Calculated properties

F dopant at the O site of amorphous In-Zn-O with cation ratio In:Zn = 1:1, at an O site originally bonded to In at 2.10 Å, In at 2.14 Å, In at 2.17 Å, In at 2.18 Å; HSE06 (relaxed in HSE06) (remark: a learned potential made the glass; not checked against measurements; one site in one model); Fermi level, counted upwards from the conduction band minimum, at which the ion takes two electrons and parts into a neutral O vacancy and a distant ion (charge +1): 0.55 eV
F dopant at the O site of amorphous In-Zn-O with cation ratio In:Zn = 1:5, mean over sites; r²SCAN (remark: a learned potential made the glass; not checked against measurements; the sites that gave a value needn't be typical; some of the neutral vacancies are shallow in r2SCAN, and may ionise in a larger cell); Fermi level, counted upwards from the conduction band minimum, at which the ion takes two electrons and parts into a neutral O vacancy and a distant ion (charge +1): 1.04 eV
F_O defect in a-In-Ga-Zn-O with a cation ratio of In:Ga:Zn = 3:2:1, at an O site originally bonded to Ga at 1.82 Å, Zn at 1.88 Å, In at 2.14 Å; r²SCAN (remark: a learned potential made the glass; not checked against measurements; one site in one model); Fermi level, counted upwards from the conduction band minimum, at which the ion takes two electrons and parts into a neutral O vacancy and a distant ion (charge +1): 0.68 eV
Cl_O defect in a-In-Ga-Zn-O with a cation ratio of In:Ga:Zn = 2:1:1, mean over sites; DD-PBE0 (remark: a learned potential made the glass; not checked against measurements; the sites that gave a value needn't be typical); Fermi level, counted upwards from the conduction band minimum, at which the ion takes two electrons and parts into a neutral O vacancy and a distant ion (charge +1): 0.01 eV
F dopant at the O site of amorphous In-Ga-O with cation ratio In:Ga = 1:1, at an O site originally bonded to Ga at 1.88 Å, Ga at 1.93 Å, In at 2.17 Å; r²SCAN (remark: a learned potential made the glass; not checked against measurements; one site in one model; includes a lasting rearrangement of the glass); Fermi level, counted upwards from the conduction band minimum, at which the ion takes two electrons and parts into a neutral O vacancy and a distant ion (charge +1): 1.00 eV
F_O defect in a-In-Ga-Zn-O with a cation ratio of In:Ga:Zn = 3:1:2, at an O site originally bonded to Ga at 1.90 Å, In at 2.04 Å, In at 2.20 Å; DD-PBE0 (remark: a learned potential made the glass; not checked against measurements; one site in one model); Fermi level, counted upwards from the conduction band minimum, at which the ion takes two electrons and parts into a neutral O vacancy and a distant ion (charge +1): 0.30 eV
F on O's site in amorphous In-Zn oxide (In:Zn = 5:1), at an O site originally bonded to Zn at 1.97 Å, Zn at 2.01 Å, In at 2.16 Å, In at 2.18 Å; DD-PBE0 (remark: a learned potential made the glass; not checked against measurements; one site in one model); Fermi level, counted upwards from the conduction band minimum, at which the ion takes two electrons and parts into a neutral O vacancy and a distant ion (charge +1): 1.01 eV
F dopant at the O site of amorphous In-Ga-O with cation ratio In:Ga = 3:1, at an O site originally bonded to Ga at 1.91 Å, In at 2.20 Å, In at 2.21 Å, In at 2.33 Å; HISS (remark: a learned potential made the glass; not checked against measurements; one site in one model; includes a lasting rearrangement of the glass); Fermi level, counted upwards from the conduction band minimum, at which the ion takes two electrons and parts into a neutral O vacancy and a distant ion (charge +1): 0.76 eV
F dopant at the O site of amorphous In-Ga-O with cation ratio In:Ga = 2:1, at an O site originally bonded to Ga at 1.86 Å, Ga at 1.94 Å, In at 2.26 Å; HISS (remark: a learned potential made the glass; not checked against measurements; one site in one model); Fermi level, counted upwards from the conduction band minimum, at which the ion takes two electrons and parts into a neutral O vacancy and a distant ion (charge +1): 0.86 eV
Cl_O in a-InGaZnO4 (cooling rate 3 K/ps), at an O site originally bonded to Ga at 1.84 Å, In at 2.06 Å, In at 2.12 Å; HISS (remark: a learned potential made the glass; not checked against measurements; one site in one model); Fermi level, counted upwards from the conduction band minimum, at which the ion takes two electrons and parts into a neutral O vacancy and a distant ion (charge +1): 0.01 eV
F_O defect in a-In-Ga-Zn-O with a cation ratio of In:Ga:Zn = 10:1:1, mean over sites; r²SCAN (remark: a learned potential made the glass; not checked against measurements; the sites that gave a value needn't be typical; some of the neutral vacancies are shallow in r2SCAN, and may ionise in a larger cell); Fermi level, counted upwards from the conduction band minimum, at which the ion takes two electrons and parts into a neutral O vacancy and a distant ion (charge +1): 0.99 eV
F_O defect in a-In-Ga-Zn-O with a cation ratio of In:Ga:Zn = 3:1:1, at an O site originally bonded to In at 2.10 Å, In at 2.18 Å, In at 2.23 Å, In at 2.40 Å; HSE06 (relaxed in HSE06) (remark: a learned potential made the glass; not checked against measurements; one site in one model; includes a lasting rearrangement of the glass); Fermi level, counted upwards from the conduction band minimum, at which the ion takes two electrons and parts into a neutral O vacancy and a distant ion (charge +1): 0.89 eV